DFT results

## NbAs2 [I4/mmm], (110) surface, 4.8 Å film
PBEsol results
density of states within about 0.2 eV of the Fermi level: 0.695 states/eV per atom

## RuNiSi2 [P4/mmm], (1 1 0)-oriented surface, 4.1 Å thin film
r²SCAN results
density of states within about 0.2 eV of the Fermi level: 0.408 states/eV per atom

## PtPdSi2 [P2_1/m], (0 0 1)-oriented surface, 18.2 Å thin film
r²SCAN results
density of states within about 0.2 eV of the Fermi level: 0.335 states/eV per atom

## tetragonal Bi2Pd, (1 0 0)-oriented surface, 6.7 Å thin film
r²SCAN results
density of states within about 0.2 eV of the Fermi level: 0.520 states/eV per atom